Q: What does RPBE//r2SCAN+rVV10 give for the clean Ir(100) surface after uptake of 6.8 H atoms/nm² (A = 1.18 nm² per surface cell) (remark: r2SCAN+rVV10 missed its lab check on level shifts)?
A: The work function shift with respect to the unmodified surface is 0.03 eV.